{"compound": "Cd3ZnSe3Te", "space_group": "Cm", "system": "+1.5% uniaxial strain along [100], other dimensions held", "method": "DFT (PBEsol)", "calculated electronic band gap [eV]": 0.33}
{"compound": "AgGaSe2O8", "space_group": "C2/m", "system": "-2% biaxial strain in the (001) plane", "method": "TASK", "calculated electronic band gap [eV]": 2.66}
{"compound": "CoAlSi", "space_group": "P4/nmm", "method": "hybrid DFT (HSE06)", "calculated electronic band gap [eV]": 0.00}
{"compound": "zinc tungstate", "space_group": "I4_1/a", "method": "hybrid DFT (HSE06)", "calculated electronic band gap [eV]": 3.79}